DFT results

[r²SCAN+rVV10] 180° polarization domain wall on (21-30) in wurtzite-structure Al0.796Sc0.204N, an IDB* with a kink every 2½ cells, whose step moves those kinks, one random arrangement of 216 sites: monodomain lattice parameter a = 3.195 Å, c_single-domain = 5.014 Å